Simulation summary

rhombohedral BaClBr (R-3m, rhombohedral)
functional: HSE
calculated bandgap energy: 6.15 eV

tetragonal intermetallic Ca8Zn3Ag (P422, tetragonal)
functional: N12
calculated bandgap energy: 0.00 eV

tetragonal magnesium scandium zirconium oxide (MgSc2ZrO) (P4/mmm, tetragonal)
functional: MS2
calculated bandgap energy: 0.00 eV

3R-MoTe2 (R3m, rhombohedral)
functional: evGW0@r2SCAN
calculated bandgap energy: 1.12 eV
experiment: MoTe2 (2H, P63/mmc): band gap = 1.0 eV (bulk, indirect)

orthorhombic hafnium oxide (HfO2) (Pca2_1, orthorhombic), -3% uniaxial strain along [010]
functional: DD-RSH-CAM
calculated bandgap energy: 7.05 eV
experiment: unstrained HfO2 (phase not stated): band gap = 5.8 eV (approximate)

Sc2Pt2Ni2ZnIn (P-4m2)
functional: HSE
calculated bandgap energy: 0.00 eV

tetragonal intermetallic BaPdInSn2 (I4mm, tetragonal)
functional: rev-vdW-DF2
calculated bandgap energy: 0.00 eV

tetragonal GeO2 (I4_1/amd, tetragonal)
functional: sX-LDA
calculated bandgap energy: 4.29 eV
experiment: GeO2 (rutile, P42/mnm): optical gap = 5.35 eV (direct-allowed transition)

BaCaIn2AsP (C2/m)
functional: HSE
calculated bandgap energy: 0.68 eV

tetragonal intermetallic Hf2Al (I4/mcm, tetragonal), on the lattice of Hf2Si
functional: r²SCAN
calculated bandgap energy: 0.00 eV

PdCu5 (Cmmm)
functional: HISS
calculated bandgap energy: 0.00 eV

Ta2Mn (I4/mcm)
functional: HSE
calculated bandgap energy: 0.00 eV

FrK2F3 (P-3m1), +2.4% uniaxial strain along [0001], other dimensions held
functional: HSE
calculated bandgap energy: 6.99 eV

monoclinic GeSiN2O (Cm, monoclinic), +1% biaxial strain in the (001) plane
functional: rSCAN
calculated bandgap energy: 4.17 eV

hexagonal cesium scandium telluride (CsScTe2) (P6_3/mmc, hexagonal)
functional: HSEsol
calculated bandgap energy: 1.49 eV

tetragonal ZnCdGeS4 (I-4, tetragonal)
functional: HSE
calculated bandgap energy: 3.10 eV